First-principles data

DFT (r2SCAN) predicts that the (010) surface plane of Mo2AsS2 in P21/m (7.9 Å slab) has a surface energy per unit area of 1.23 J/m².
DFT-PBEsol predicts that Fe3Pt6MnNi2 in C2/m (remark: not the ground state) has a bulk modulus of 226 GPa.
HSE12s predicts that substitutional Zr on the Hf site (ZrHf) in Hf2Ti3Si4 in P21/c (sublattice concentration 1/8) has an electronic DOS in a window of about ±0.4 eV centered on the Fermi energy of 0.460 states/eV per atom.
TM gives the (001) surface plane of YZr2N3 in I4/mmm (13.9 Å slab) (remark: doubtful) a WF of 2.33 eV.
hybrid DFT (HSE06) predicts that the (100) surface plane of BaPt2Zn2 in I4/mmm (4.3 Å slab) (remark: doubtful: it includes the strain energy of another functional's geometry) has a surface energy per unit area of 0.89 J/m².
MACE-MPA-0 (machine-learned potential) gives the (100) surface of Ga2SbS4 in I4/m (7.2 Å film) a surface energy per unit area of 0.07 J/m².
hybrid DFT (HSE06) gives the (100) surface of Mg5HfAu6 in C2/m (20.9 Å film) an electronic DOS in a window of about ±0.2 eV centered on the Fermi energy of 0.322 states/eV per atom.
PET-OMAD-S (machine-learned potential) gives HfGe in Fm-3m a polycrystalline shear modulus in the Voigt-Reuss-Hill approximation of 60.73 GPa, an aggregate Young's modulus Y (VRH) of 156.2 GPa, a single-crystal elastic constant C11 of 306.1 GPa, a single-crystal elastic constant C12 of 29.07 GPa, a single-crystal elastic constant C44 of 32.35 GPa and a Poisson's ratio from the Hill-averaged bulk and shear moduli of 0.286.